Within r2SCAN, AuIr2Mg2Sc5 in No. 127 is found to have a reflectance at 450 nm of 46 %, a reflectance at 550 nm of 53 %, a reflectance at 633 nm of 57 % and a reflectance at 650 nm of 58 %.
NpAg2K3Cl9 in No. 164 was studied in r²SCAN+U, where its average Bader volume of K equals 24.8 Å^3, its average Bader volume of Ag equals 18.5 Å^3, its average Bader volume of Np equals 18.4 Å^3 and its average Bader volume of Cl equals 34.1 Å^3.
PbCuHo in No. 186 was studied in r2SCAN, where its formation energy per atom equals -0.5 eV per atom.
Nb4Te17I4 in No. 15 was studied in r²SCAN+rVV10, where its average volume per atom equals 35 Å³/atom.